Formula	Space group	Theory	Enthalpy of mixing ΔH_mix from the Fm-3m end members Tl2SnCl6 and Cs2SnCl6 [meV per atom]
Cl6CsSnTl	F-43m	r²SCAN+rVV10	5.821